Computed values

HSE06+D3 predicts that ZrP₂O₆H₂ [P3̄m1, No. 164] (biaxial ε∥ = -1.6%, (0001) plane) has a calculated energy gap of 6.37 eV.